[PET-OMat-S (machine-learned potential)] B3 Ga1 P4 (P-43m): shear modulus (VRH average) = 97.42 GPa, VRH-averaged elastic modulus E = 233.1 GPa, highest Γ-point phonon frequency of the simulation cell = 696.5 cm^-1, mixing energy relative to BP and GaP in the F-43m structure = 216.3 meV/atom, polycrystalline Poisson's ratio ν (Hill average) = 0.196, empirically estimated Vickers hardness = 14.71 GPa
[PET-OMAD-S (machine-learned potential)] Mg1 Y1 (R-3m): shear modulus (VRH average) = 21.43 GPa, VRH-averaged elastic modulus E = 54.71 GPa, second-order elastic constant C11 = 51.55 GPa, second-order elastic constant C12 = 35.35 GPa, second-order elastic constant C44 = 40.14 GPa, highest Γ-point phonon frequency of the simulation cell = 223.5 cm^-1; vs experiment: Mg1 Y1 (Pm-3m): shear modulus 26.8 GPa (Voigt average from measured stiffnesses)